Formula & Space group & Case & Theory & Result & lab value \\
\hline
Au$_{3}$Cu$_{5}$Sn$_{8}$ & Pm & - & PET-OMat-S (machine-learned potential) & atomic volume 21.1 Å3/atom & - \\
GaIn$_{5}$N$_{6}$ & Cm & uniaxially strained by +0.8% along [001] & DFT-LDA & atomic volume 14.3 Å3/atom & - \\
CuF$_{8}$Na$_{4}$Pd & P-1 & ε$_{biax}$ = -1.6% in the (100) plane & r²SCAN & longest Na bond length in the first coordination shell 2.574 Å & - \\
zircon-type lutetium vanadate & - & - & GGA-PBEsol & cell length a 7.018 Å; lattice constant c 6.187 Å; density ρ 6.320 g/cm³; mean nearest-neighbour distance 1.798 Å & a = 7.026, c = 6.231 Å (zircon), density 6.23 g/cm³ (zircon type) \\
ordered W$_{0.5}$Mo$_{0.5}$O$_{3}$ & Pm & under biaxial strain of +3.6% in the (001) plane, other dimensions fixed & rev-vdW-DF2 & energy relative to the unstrained structure 27.68 meV atom⁻¹; mean in-plane normal stress in the tension-positive convention 8.825 GPa & - \\
LaPdFeGe2 & F222 & -2.4% biaxial strain in the (001) plane, other dimensions held & GGA-PBEsol & average DOS within approximately ±0.4 eV of the Fermi level 0.768 states/eV per atom; highest spin magnetic moment among all atomic sites 1.902 μ_B; energy relative to the unstrained structure 17.26 meV atom⁻¹; mean in-plane normal stress in the tension-positive convention -6.493 GPa & - \\
SrCaTiSnO6 & I-4 & - & GGA-PBE & m$_{e}$* 0.70 m₀ & - \\
Ag$_{2}$Mg$_{3}$Te$_{4}$ & P-43m & - & GGA-PBEsol & lowest zone-center optical phonon frequency (negative if imaginary) 21.88 1/cm; double refraction (n$_{e}$ − n$_{o}$) 0.000 & - \\